Calculated properties

low-density a-InGaZnO4 model with ρ = 4.75 g·cm⁻³, O atom (bonded to 1 In and 2 Ga; 3.18 Å from the defect) at interstitial H (charge -1; as H on metal; nearest metals In at 1.9 Å, Zn at 1.9 Å, In at 2.3 Å, Ga at 3.1 Å and In at 3.3 Å) / LAK on r²SCAN geometries (remark: such values missed their lab check; a learned potential made the glass; usually not the lowest form at this charge; includes a lasting rearrangement of the glass) / ¹⁷O quadrupole coupling constant (C_Q): 5.69 MHz